Calculated properties

## PdRb$_2$Se$_2$ in Immm, #71
r²SCAN results
remark: doubtful: two programs disagree under PBEsol
E$_{form}$: -1.05 eV per atom